Simulation summary

WSTe (F-43m), (001) surface, 5.1 Å thick; HSE12s (remark: doubtful); electron affinity (EA) 4.60 eV